compound; symmetry; case; method; remark; result
AlN; -; Au_{Al} defect, global-minimum configuration found for each charge state; DFT-r2SCAN; not checked against measurements; "defect relaxation volume in charge state -2 at E_F = E_VBM 11.6 Å^3; defect relaxation volume in charge state -2 at E_F = E_CBM -1.9 Å^3; biaxial strain coefficient of the formation energy ((001) plane, tensile strain positive) in charge state -2, Fermi energy at the valence-band maximum -406 meV/%; strain sensitivity of the charged-state formation energy at the VBM, q = -2, uniaxial tensile stress along [100], signed per unit tensile strain -145 meV/%"
bixbyite In2O3; Ia-3; Br on O's site, in its lowest form at each charge; DFT-HSE06; not checked against measurements; "defect relaxation volume in charge state +3 at E_F = E_VBM 20.8 Å^3; defect relaxation volume in charge state +3 at E_F = E_CBM 38.6 Å^3; lower bound over defect orientations of the formation energy change per unit tensile biaxial strain in the (001) plane, charge +3, Fermi level at VBM -280 meV/%; largest (most positive) strain derivative of the formation energy among defect orientations, (001) biaxial tension, charge state +3, Fermi level at the valence band maximum -147 meV/%; dE_f/dε for uniaxial stress ∥ [110] (ε > 0 in tension, q = +3, E_F = E_VBM, min. over orientations) -99 meV/%; strain coefficient of the formation energy (tension positive) for uniaxial loading along [110] with free lateral relaxation, most positive over orientations, charge +3, Fermi level at E_V -24 meV/%"
alpha-quartz SiO2; P3221, No. 154; Te_{O} defect, global-minimum configuration found for each charge state; DFT-HSE06; not checked against measurements; "defect relaxation volume in charge state +1 at E_F = E_VBM 34.7 Å^3; defect relaxation volume in charge state +1 at E_F = E_CBM 51.5 Å^3"
rock-salt TiN; Fm-3m; interstitial He, in the lowest form on its migration path; RPBE; not checked against measurements; defect relaxation volume 6.7 Å^3
Ge; -; Ni_{i} defect, in the most stable geometry along its diffusion pathway; DFT-PBEsol; the same calculation in r2SCAN missed its lab check; V_rel (q = 0) 7.5 Å^3
InGaZnO4; P2/m; Si on Ga's site next to a vacancy of In, with its cations ordered, in its lowest form at each charge; HSEsol; not checked against measurements; "defect relaxation volume in charge state -1 at E_F = E_VBM -2.3 Å^3; defect relaxation volume in charge state -1 at E_F = E_CBM -5.9 Å^3"
BN; F-43m; interstitial Zn, in the lowest form on its migration path; DFT-PBEsol; "a rival form or path lies close; not checked against measurements"; "defect relaxation volume in charge state +2 at E_F = E_VBM 15.7 Å^3; defect relaxation volume in charge state +2 at E_F = E_CBM 16.6 Å^3"
MnP-type NiSi; Pnma, No. 62; Zr_{Ni} defect; DFT-r2SCAN; not checked against measurements; "defect relaxation volume 16.6 Å^3; slope of the defect formation energy versus biaxial strain in the (001) plane (tensile positive) -167 meV/%; strain derivative of the defect formation energy under uniaxial tension along [100] -55 meV/%"
HfSi; Pnma; Si vacancy; DFT-r2SCAN; -; relaxation volume V_rel calculated with a supercell of 96 lattice sites -3.0 Å^3
3C-SiC; F-43m, No. 216; F_{C} defect, global-minimum configuration found for each charge state; DD-r²SCAN; not checked against measurements; "defect relaxation volume in charge state +3 at E_F = E_VBM 4.4 Å^3; defect relaxation volume in charge state +3 at E_F = E_CBM 3.5 Å^3; biaxial strain coefficient of the formation energy ((001) plane, tensile strain positive) in charge state +3, Fermi energy at the valence-band maximum -88 meV/%; dE_f/dε for uniaxial stress ∥ [110] (ε > 0 in tension, q = +3, E_F = E_VBM, min. over orientations) -56 meV/%; strain coefficient of the formation energy (tension positive) for uniaxial loading along [110] with free lateral relaxation, most positive over orientations, charge +3, Fermi level at E_V -37 meV/%"
monoclinic ZrO2; -; Cl_{O}–H_{i} pair, global-minimum configuration found for each charge state; DFT-r2SCAN; not checked against measurements; "defect relaxation volume in charge state -1 at E_F = E_VBM 8.5 Å^3; defect relaxation volume in charge state -1 at E_F = E_CBM 8.3 Å^3"
zinc-blende SiGe; F-43m; interstitial P, an ordered alloy, in the lowest form on its migration path; DFT-r2SCAN; "a rival form or path lies close; not checked against measurements"; "defect relaxation volume in charge state +1 at E_F = E_VBM 23.1 Å^3; defect relaxation volume in charge state +1 at E_F = E_CBM 20.3 Å^3"